VLi₃O₄ (Pmn2₁) was studied in PBEsol, where its bulk modulus B equals 66 GPa.
Within HSE06, V₂AlScO₆ (R3) is found to have a calculated direct band gap of 2.87 eV, a theoretical density of 4.48 g/cc and an energy relative to competing phases of 52 meV/atom.
Within HSE06, Mo₂Nb₃KO₁₄ (R3̄m) is found to have a calculated VBM–CBM gap of 3.64 eV.
Within r²SCAN, Bi₂NiMn₄ (I4/mcm) is found to have a theoretical density of 8.58 g/cc, an energy relative to competing phases of 7 meV/atom, a cohesive energy of the solid of 3.26 eV/atom and a total DOS at the Fermi energy of 0.18 per eV per atom.
Within r2SCAN+rVV10, the (113) surface of NiSi3 (P21/m) (no spin) is found to have a WF of 4.82 eV.
Within HSE06 with spin-orbit coupling where it matters, averaged at 300 K, over all directions, ordered BeTe₀.₅Se₀.₅ (I4̄2d) is found to have a direction-averaged hole mass from HSE06 of 0.55 mₑ.
Within r²SCAN, Ti2AlB6 (P6/mmm) is found to have an E_form of -0.73 eV/atom.
Cu₂CaTe₂ (P3̄m1) was studied in r2SCAN+rVV10, where its volume equals 23.5 A^3/atom.
Within r²SCAN, a (112̄0) slab of Al₆Zr₇Sc (P6̄m2) is found to have a WF of 4.14 eV.
AlSiO₆As (P2₁2₁2₁) was studied in r2SCAN+rVV10, where its magnetization M equals 0.00 Bohr magnetons per atom.
The (0001) surface of Ti4Pb2C3 (P-3m1) was studied in r²SCAN, where its surface energy σ equals 0.09 J/m^2.
Sc₂SrO₄ (Pnma) was studied in r²SCAN, where its theoretical density equals 4.60 g/cc, its energy relative to competing phases equals -42 meV/atom and its cohesive energy of the solid equals 6.68 eV/atom. Experiment gives Sc2SrO4 (Pnma) a density of 4.59 g/cm³.